DFT results

At the DFT (LDA) level, the v_Al× defect (next to 10 Al) in Al11FeLa in P-1 (vs. pure elements, 26 atoms/cell) (remark: doubtful: it includes the strain energy of another functional's geometry) shows a defect formation energy of 0.33 eV. At the rev-vdW-DF2 level, Al4NiPt3Sr2 in C222 shows a density of states within about 0.4 eV of the Fermi energy of 0.529 states/eV per atom. At the HISS+SOC level, the (0001) surface of Ir2CoAl4 in R-3m (13.3 Å film) shows a work function Φ of 4.52 eV. According to DFT-r2SCAN, a slab model of the (10-10) surface of ReBe2 (~11 Å thick, outermost Be replaced by Zn) has a work function Φ of 4.56 eV. According to DFT-HSE06, the P_Se defect in a sheet of PtHfS3Se (with 25% phosphorus) (remark: doubtful) has an electron affinity χ of 5.28 eV. According to DFT-PBEsol, InPdLa in P-62m has an enthalpy of formation of -0.81 eV per atom. According to DFT (LDA), CdGeO3 in C2/c (remark: doubtful: it includes the strain energy of another functional's geometry) has an enthalpy of formation of -1.67 eV per atom. At the DFT-PBEsol level, the Mn_Al defect in AlPd2 in Pnma (1/8 substitution) shows a substitutional energy of 2.04 eV. According to DFT-r2SCAN, VRh2Ga in I4/mmm has an a-axis lattice constant of 3.967 Å and a unit-cell parameter c of 6.902 Å. At the PBEsol+DMFT level, the Mg_Y defect in GdFeO3-type TiYO3 (1/8 substitution) shows a largest persistent d-electron local moment in the paramagnet of 0.740 μB and a maximum equal-time d-shell moment of 1.318 μB. According to optPBE-vdW, Rb4OBr2 (100) in I4/mmm (8.1 Å thin film) has an ionization potential of 2.38 eV. According to r2SCAN+D3(BJ)-ATM, the Al_Pt defect (site 1 of 2) in Pt4TiSe10 in P-3m1 (1/12 substitution) has a density of states within about 0.4 eV of the Fermi energy of 0.226 states/eV per atom. At the TM level, SnPd8 (110) in I4/mmm (17.6 Å thin film) shows a density of states within about 0.2 eV of the Fermi energy of 1.111 states/eV per atom. At the r2SCAN+SOC level, the Tl_Sn defect (site 2 of 5) in Sn5Ge7 in Cm (1/10 substitution) shows a density of states within about 0.4 eV of the Fermi energy of 0.145 states/eV per atom. At the DFT-PBEsol level, B20 MnSi (001) in P2_13 (6.7 Å thin film) shows a total magnetic moment per atom of 0.85 μB/atom. At the DFT-HSE06 level, the Nb_Zr defect in SnNiPdZr in F-43m (1/8 substitution) shows a density of states within about 0.4 eV of the Fermi energy of 0.316 states/eV per atom.